Simulation summary

At the DD-RSH-CAM level, interstitial Mo in monoclinic As2Se3 (space group P21/c) (remark: a lower state may be missing; less sure for a partly filled d or f shell; a charge may not be stable; this method missed its lab check) shows a transition level above valence band (0/-1) of 1.56 eV, a transition level below conduction band (0/-1) of 0.62 eV, a transition level above valence band (-1/-2) of 1.59 eV and a transition level below conduction band (-1/-2) of 0.60 eV.
At the HSE06 hybrid DFT level, free-standing WSi2N4 monolayer with an W adatom (remark: such values missed their lab check) shows a transition level above valence band (+1/0) of 0.99 eV, a transition level below conduction band (+1/0) of 1.65 eV, a transition level relative to the vacuum level (+1/0) of -4.50 eV, a transition level above valence band (0/-1) of 2.07 eV, a transition level below conduction band (0/-1) of 0.56 eV and a transition level relative to the vacuum level (0/-1) of -3.41 eV.
According to HSE06 + a hydrogenic model with r2SCAN's band mass, Ge_{Ga} in zinc-blende gallium(III) arsenide (space group F-43m) (remark: spin-orbit coupling matters here, and is left out; this method missed its lab check) has a transition level above valence band (+1/0) of 1.36 eV and a transition level below conduction band (+1/0) of 0.00 eV. In experiments on GaAs (F-43m), the defect level below the conduction band is 0.00588 eV (for Ge, donor, Ga site) and the defect level below the conduction band is 0.006 eV (for Ge, simple donor).
According to r2SCAN+rVV10, an adatom of S on free-standing monolayer GaS (remark: the same atoms are lower as another defect; such values missed their lab check) has a transition level above valence band (+1/0) of -0.11 eV, a transition level below conduction band (+1/0) of 2.91 eV, a transition level relative to the vacuum level (+1/0) of -6.60 eV, a transition level above valence band (0/-1) of 3.00 eV, a transition level below conduction band (0/-1) of -0.20 eV and a transition level relative to the vacuum level (0/-1) of -3.49 eV.
According to r2SCAN+rVV10, Zn on Sn's site in free-standing monolayer SnSe (puckered) (remark: one charge is never the lowest in HSE06 (negative U); such values missed their lab check) has a transition level above valence band (0/-1) of 1.45 eV, a transition level below conduction band (0/-1) of -0.07 eV, a transition level relative to the vacuum level (0/-1) of -3.20 eV, a transition level above valence band (-1/-2) of 1.49 eV, a transition level below conduction band (-1/-2) of -0.10 eV and a transition level relative to the vacuum level (-1/-2) of -3.16 eV.
At the DD-RSH-CAM + a hydrogenic model with r2SCAN's band mass level, Ge on Zn's site in ZnInGaO4 (space group R3m) (remark: the host's gap may be too wide) shows a transition level above valence band (+2/+1) of 4.36 eV, a transition level below conduction band (+2/+1) of 0.11 eV, a transition level above valence band (+1/0) of 4.44 eV and a transition level below conduction band (+1/0) of 0.03 eV.
According to dielectric-dependent range-separated hybrid r2SCAN, In-substitutional Zn in freestanding ML InSe (remark: such values missed their lab check) has a transition level above valence band (+1/0) of 1.05 eV, a transition level below conduction band (+1/0) of 2.13 eV, a transition level relative to the vacuum level (+1/0) of -5.90 eV, a transition level above valence band (0/-1) of 1.52 eV, a transition level below conduction band (0/-1) of 1.65 eV and a transition level relative to the vacuum level (0/-1) of -5.42 eV.
At the DD-RSH-CAM level, B_{i} in cubic dysprosium(III) oxide (remark: a lower state may be missing; the host's gap may be too wide; this method missed its lab check; 4f levels left out) shows a transition level above valence band (0/-1) of 5.92 eV and a transition level below conduction band (0/-1) of 0.82 eV.
According to DD-RSH-CAM + a hydrogenic model with r2SCAN's band mass, Mg_{i} in β-silicon carbide (remark: a lower state may be missing; this method missed its lab check) has a transition level above valence band (+2/+1) of 2.27 eV, a transition level below conduction band (+2/+1) of 0.17 eV, a transition level above valence band (+1/0) of 2.40 eV and a transition level below conduction band (+1/0) of 0.04 eV.
According to DD-r2SCAN, C_{i} in monoclinic hafnium dioxide (in its lowest form at each charge) (remark: not checked against measurements) has a transition level above valence band (+2/+1) of 3.90 eV, a pressure coefficient of the transition level's height above the valence band (+2/+1) of -7 meV/GPa and a pressure coefficient of the transition level's depth below the conduction band (+2/+1) of 15 meV/GPa.
At the HSE06 hybrid DFT level, Mn on Mo's site in 2H-MoS2 (space group P63/mmc) (remark: less sure for a partly filled d or f shell; a charge may not be stable; this method missed its lab check) shows a transition level above valence band (-1/-2) of 1.36 eV and a transition level below conduction band (-1/-2) of 0.09 eV.
At the r2SCAN+rVV10 on r2SCAN geometries level, a-SiOₓ with x = 1.5 and one extra Al atom (mean over cells' lowest sites) (remark: not checked against measurements; the glass is a bond-switching model; inside a band) shows a transition level above valence band (+3/+1) of -0.39 eV.
At the HSE06 hybrid DFT level, interstitial C in wurtzite AlN (space group P63mc) (net spin 1 μB at charge -1 and 0 μB at charge -2, in a metastable form at charge -1) shows a transition level above valence band (-1/-2) of 4.29 eV and a transition level below conduction band (-1/-2) of 1.30 eV.
According to DD-r2SCAN, interstitial Co in α-Al2O3 (space group R-3c) (net spin 0 μB at charge +3 and 1 μB at charge +2, in a metastable form at charge +2) (remark: a lower electronic state was found) has a transition level above valence band (+3/+2) of 2.89 eV and a transition level below conduction band (+3/+2) of 7.25 eV.
At the HSE06 hybrid DFT level, interstitial Cu in alpha-quartz SiO2 (space group P3221) (net spin 1 μB at charge 0 and 0 μB at charge -1, in a metastable form at charge 0) (remark: one charge is never the lowest (negative U)) shows a transition level above valence band (0/-1) of 3.82 eV and a transition level below conduction band (0/-1) of 4.00 eV.
According to DD-RSH-CAM, C_{N} in sinoite (disilicon dinitride oxide) (remark: the carriers may be the host's own; a charge may not be stable; the host's gap may be too wide; this method missed its lab check) has a transition level above valence band (+1/0) of 1.01 eV and a transition level below conduction band (+1/0) of 7.10 eV.
At the rev-vdW-DF2 level, vanadium on Mo's site in free-standing monolayer 2H-MoSe2 (remark: such values missed their lab check) shows a transition level above valence band (+1/0) of -0.24 eV, a transition level below conduction band (+1/0) of 1.73 eV, a transition level relative to the vacuum level (+1/0) of -5.77 eV, a transition level above valence band (0/-1) of 0.45 eV, a transition level below conduction band (0/-1) of 1.04 eV and a transition level relative to the vacuum level (0/-1) of -5.08 eV.
At the DD-RSH-CAM level, H_{O} in alpha-tellurium dioxide (remark: the host's gap may be too wide; this method missed its lab check) shows a transition level above valence band (+1/-1) of 3.21 eV and a transition level below conduction band (+1/-1) of 1.72 eV.
At the DD-RSH-CAM level, Au_{i} in CuAu-I Ga0.5Al0.5As (an ordered alloy) (remark: a lower state may be missing; spin-orbit coupling matters here, and is left out; less sure for a partly filled d or f shell; this method missed its lab check) shows a transition level above valence band (+1/-1) of 1.38 eV and a transition level below conduction band (+1/-1) of 0.65 eV.
At the r2SCAN meta-GGA level, Te on O's site in β-Ga2O3 (space group C2/m) (on the O site with 3 Ga neighbours at a mean 1.91 Å, net spin 1 μB at charge +1 and 0 μB at charge 0) (remark: one charge is never the lowest (negative U); this method missed its lab check) shows a transition level above valence band (+1/0) of 1.37 eV and a transition level below conduction band (+1/0) of 1.65 eV.
According to r2SCAN with HSE06 band edges, Sb on Ca's site in CaF2 (space group Fm-3m) (remark: an unsure finite-size correction; the host's gap may be too narrow) has a transition level above valence band (-2/-3) of 7.77 eV and a transition level below conduction band (-2/-3) of 1.67 eV.
At the HSE06 hybrid DFT level, Be_{W} in 2H-tungsten diselenide (remark: a lower state may be missing) shows a transition level above valence band (0/-1) of 0.47 eV, a transition level below conduction band (0/-1) of 1.05 eV, a transition level above valence band (-1/-2) of 1.01 eV and a transition level below conduction band (-1/-2) of 0.51 eV.
At the HSE06 hybrid DFT level, an in-plane V_Se–V_Se divacancy in free-standing monolayer 1T-HfSe2 (remark: a shallow level, mostly set by the cell's size; depends on the cell's size; such values missed their lab check) shows a transition level above valence band (+1/0) of 1.14 eV, a transition level below conduction band (+1/0) of 0.22 eV and a transition level relative to the vacuum level (+1/0) of -5.00 eV.
At the DD-PBE0 on r2SCAN geometries level, an excess Mo atom dissolved in OSG (SiCOH) with 1 methyl : 3 Si (mean over cells' lowest sites) (remark: not checked against measurements; the glass is a bond-switching model) shows a transition level above valence band (+2/+1) of 4.46 eV and a transition level above valence band (+1/0) of 6.34 eV.
According to r2SCAN with HSE06 band edges, P on Y's site in cubic Y2O3 (space group Ia-3) (on the 24d site with 6 O neighbours at a mean 2.28 Å) (remark: the host's gap may be too narrow) has a transition level above valence band (+2/0) of 3.71 eV and a transition level below conduction band (+2/0) of 1.94 eV.
According to HSE06 hybrid DFT, La_{Ti} in anatase titania (remark: less sure for a partly filled d or f shell; the host's gap is unsure; not checked against measurements) has a transition level above valence band (+3/-1) of 1.21 eV and a transition level below conduction band (+3/-1) of 2.47 eV.
According to r2SCAN with HSE06 band edges, F_{i} in magnesium aluminum oxide spinel (remark: a lower state may be missing; the host's gap may be too narrow; the carriers probably lie mostly on the host's atoms) has a transition level above valence band (+1/-1) of 2.71 eV and a transition level below conduction band (+1/-1) of 4.47 eV.
According to HSE06 hybrid DFT, F_{i} in WO3 (tungstic oxide) (space group P21/c) (remark: a lower state may be missing; a charge may not be stable; the host's gap is unsure; this method missed its lab check) has a transition level above valence band (+2/+1) of 1.64 eV and a transition level below conduction band (+2/+1) of 1.46 eV.
According to G₀W₀@r2SCAN + r2SCAN relaxation energies, B_{O} in ordered Hf0.5Zr0.5O2 (space group P-1) (an ordered alloy, on the 2i site with 1 Hf + 2 Zr + 1 O neighbours at a mean 2.20 Å) (remark: the host's gap may be too narrow; not converged with the cell's size; not checked against measurements) has a transition level above valence band (+3/+1) of 3.74 eV.
According to rev-vdW-DF2, F substituting for Te in free-standing monolayer 2H-WTe2 (remark: such values missed their lab check) has a transition level above valence band (-1/-2) of 1.76 eV, a transition level below conduction band (-1/-2) of -0.66 eV and a transition level relative to the vacuum level (-1/-2) of -3.14 eV.
At the DD-RSH-CAM + a hydrogenic model with r2SCAN's band mass level, H on O's site in rutile SnO2 (space group P42/mnm) (remark: the host's gap may be too wide; this method missed its lab check) shows a transition level above valence band (+1/0) of 4.12 eV and a transition level below conduction band (+1/0) of 0.03 eV. In the lab, SnO2 (P42/mnm) shows a defect level below the conduction band of 50 meV (for H, donor, activation energy, seen after H2 exposure) and a defect level below the conduction band of 50 meV (single crystal, for H, donor, after exposure to H2).
According to HISS, the H_{i}–P_{Si} complex in β-silicon nitride (net spin 0 μB at charge 0 and 1 μB at charge -1) (remark: it has rearranged away from the named sites; one charge is never the lowest (negative U); this method missed its lab check) has a transition level above valence band (0/-1) of 5.06 eV and a transition level below conduction band (0/-1) of 1.57 eV.